First-principles data

crystal  space group  system  method  net spin moment of the cell [μB]  largest spin moment on one atom [μB]
silver antimony disulfide  P-1, triclinic  Mn<sub>Ag</sub> (2-fold site), 1 in 8  r²SCAN  4  4.256